First-principles data

crystal & space group & case & method & result \\
\hline
HfTiNb₂N₄ (hafnium titanium niobium nitride) & P2/m, #10 & biaxially strained by +0.75% in the (001) plane & DFT (PBE) & DOS within ~0.2 eV of EF 0.420 states/eV per atom; E_strained − E_unstrained 1.640 meV/atom; mean in-plane normal stress in the tension-positive convention 3.362 GPa \\
NbMo₃ intermetallic & Cmmm, #65 & uniaxial [010] strain of -2% & r2SCAN meta-GGA & volume per atom 16.1 Å^3/atom \\
C3 Si1 & P-4m2, #115 & biaxially strained by +3% in the (001) plane & DFT (PBEsol) & E_strained − E_unstrained 25.28 meV/atom; mean in-plane normal stress in the tension-positive convention 16.61 GPa \\
hcp yttrium & - & uniaxial [11-20] strain of +0.75% & PET-OMat-S (machine-learned potential) & E_strained − E_unstrained 0.302 meV/atom; σ (uniaxial, tension positive) 0.367 GPa \\
IrCuAl₄ intermetallic & P4/mmm, #123 & - & DFT (PBEsol) & E_form -0.34 eV per atom \\
stannic sulfide (SnS₂) & P4₂/mnm, #136 & - & DFT (PBEsol) & volume per atom 23.2 Å^3/atom \\
HgS & P63mc & +0.75% biaxial strain in the (0001) plane & WC & E_strained − E_unstrained 0.814 meV/atom; mean in-plane normal stress in the tension-positive convention 0.656 GPa \\
Al2TaNbO8 & Cm & +3% uniaxial strain along [100] & DFT (PBEsol) & length of lattice vector a 16.45 Å; b-axis length 3.570 Å; length of lattice vector c 4.912 Å; theoretical density 5.246 g/cc; average nearest-neighbour interatomic distance 1.848 Å; shortest O–X distance (X in the first shell) 1.776 Å \\